ZnMoTeO6 [P21212] was studied in r2SCAN + SOC, where its energy separation of the spin-split valence bands equals 15 meV, its spin-orbit-induced spin splitting in the conduction band equals 26 meV and its spin-splitting parameter α of the conduction band equals 0.34 eV Å.
Within r2SCAN + SOC, Cs$_3$AsSe$_4$ [No. 62] is found to have an energy separation of the spin-split valence bands of 0.00 meV, a spin-splitting parameter α of the valence band of 0.00 eV Å, a spin-orbit-induced spin splitting in the conduction band of 0.00 meV and a spin-splitting parameter α of the conduction band of 0.00 eV Å.
Sr$_3$SbP [No. 14] was studied in r2SCAN + SOC, where its energy separation of the spin-split valence bands equals 0.00 meV, its spin-splitting parameter α of the valence band equals 0.00 eV Å, its spin-orbit-induced spin splitting in the conduction band equals 0.00 meV and its spin-splitting parameter α of the conduction band equals 0.00 eV Å.
Within r2SCAN + SOC, In$_2$BiSe$_4$I [No. 62] is found to have an energy separation of the spin-split valence bands of 0.00 meV, a spin-splitting parameter α of the valence band of 0.00 eV Å, a spin-orbit-induced spin splitting in the conduction band of 0.00 meV and a spin-splitting parameter α of the conduction band of 0.00 eV Å.
C$_{10}$H$_{12}$N$_2$O$_5$ [No. 4] was studied in r2SCAN + SOC, where its energy separation of the spin-split valence bands equals 0.00 meV and its spin-orbit-induced spin splitting in the conduction band equals 0.00 meV.
AlYO$_3$ [No. 26] was studied in r2SCAN + SOC, where its energy separation of the spin-split valence bands equals 0.00 meV and its spin-orbit-induced spin splitting in the conduction band equals 0.00 meV.
SnKCsSe$_2$S [No. 12] was studied in r2SCAN + SOC, where its energy separation of the spin-split valence bands equals 0.00 meV, its spin-splitting parameter α of the valence band equals 0.00 eV Å, its spin-orbit-induced spin splitting in the conduction band equals 0.00 meV and its spin-splitting parameter α of the conduction band equals 0.00 eV Å.
Within r2SCAN + SOC, monoclinic Na2AsBr5 [C2] is found to have an energy separation of the spin-split valence bands of 26 meV and a spin-orbit-induced spin splitting in the conduction band of 2 meV.
HgCaK$_2$F$_6$ [No. 14] was studied in r2SCAN + SOC, where its energy separation of the spin-split valence bands equals 0.00 meV, its spin-splitting parameter α of the valence band equals 0.00 eV Å, its spin-orbit-induced spin splitting in the conduction band equals 0.00 meV and its spin-splitting parameter α of the conduction band equals 0.00 eV Å.
Within r2SCAN + SOC, Ca3BeON2 [P4/mmm] is found to have an energy separation of the spin-split valence bands of 0.00 meV, a spin-splitting parameter α of the valence band of 0.00 eV Å, a spin-orbit-induced spin splitting in the conduction band of 0.00 meV and a spin-splitting parameter α of the conduction band of 0.00 eV Å.
PtLi$_2$PoO$_6$ [No. 34] was studied in r2SCAN + SOC, where its energy separation of the spin-split valence bands equals 25 meV, its spin-splitting parameter α of the valence band equals 0.16 eV Å, its spin-orbit-induced spin splitting in the conduction band equals 8 meV and its spin-splitting parameter α of the conduction band equals 0.20 eV Å.
Within r2SCAN + SOC, 18H-SiC is found to have an energy separation of the spin-split valence bands of 0.00 meV and a spin-orbit-induced spin splitting in the conduction band of 0.00 meV.